Simulation summary

Crystal & Space group & Case & Theory & Energy barrier for 3D migration [eV] \\
\hline
Pt2Al3 & P-3m1 & Al migration by the interstitial mechanism, path: the easiest that leads in all three directions & r2SCAN on a learned potential's paths & 1.28 \\